Simulation summary

When HfO2 in the tetragonal P42/nmc phase with 6.25% calcium and 12.5% niobium substitution on the cation sublattice (stress-free, one quasi-random Hf26Nb4Ca2O64 cell) is calculated with r2SCAN (remark: not checked against measurements; the tetragonal cell is distorted, and is tetragonal only on average), the shortest axis of the pseudocubic unit cell is 5.067 Å, the intermediate pseudocubic lattice parameter is 5.082 Å and the max(apc, bpc, cpc) is 5.311 Å.